{"compound": "gaseous ZnMe(OMe)", "system": "name: methoxo(methyl)zinc", "method": "ωB97M-V without VV10//ωB97X-D3(BJ)", "remark": "not checked against measurements", "average static electronic dipole polarizability [Å3]": 8.21}